r2SCAN meta-GGA predicts that a (010)-oriented surface of BiAlTe3 [P2_1/m] (12.4 Å film) has an electron affinity χ of 4.1 eV.